DFT results

Crystal & Symmetry & Case & Theory & Remark & Local magnetic moment on the solute atom [Bohr magnetons] & Defect-induced change in total magnetic moment [Bohr magnetons] \\
\hline
alpha-Co & - & tantalum at a substitutional site & RPBE & - & -0.5 & -5.0 \\
Ni & - & magnesium at a substitutional site & GGA-PBEsol & - & 0.0 & -2.0 \\
Au & - & iron at a substitutional site & r²SCAN & a doubtful electronic state & 3.3 & 3.2 \\
bcc Fe & Im-3m & Li on Fe's site & GGA-PBEsol & - & 0.0 & -3.5 \\
Ag & Fm-3m & Re on Ag's site & RPBE & - & 2.0 & 2.3 \\
alpha-Ti & - & gallium-vacancy complex (Ga$_{\mathrm{Ti}}$–Va$_{\mathrm{Ti}}$), most stable configuration on the diffusion path & RPBE & - & 0.0 & 0.0 \\
Cu & - & cobalt-vacancy complex (Co$_{\mathrm{Cu}}$–Va$_{\mathrm{Cu}}$), most stable configuration on the diffusion path & GGA-PBEsol & - & 1.0 & 1.0 \\
Ir & - & cobalt-vacancy complex (Co$_{\mathrm{Ir}}$–Va$_{\mathrm{Ir}}$), most stable configuration on the diffusion path & r²SCAN & - & 2.0 & 2.4 \\
Mo & Im-3m & Fe on Mo's site & RPBE & - & 2.5 & 2.9 \\
Rh & Fm-3m & Cr on Rh's site & r²SCAN & - & 2.5 & 0.5 \\
Pt & - & iron at a substitutional site & GGA-PBEsol & - & 3.2 & 5.5 \\
Nb & - & cobalt at a substitutional site & r²SCAN & - & 1.4 & 0.3 \\
Al & - & manganese at a substitutional site & r²SCAN & - & 3.2 & 3.2 \\
Ru & - & manganese-vacancy complex (Mn$_{\mathrm{Ru}}$–Va$_{\mathrm{Ru}}$), most stable configuration on the diffusion path & r²SCAN & - & 3.3 & 2.2 \\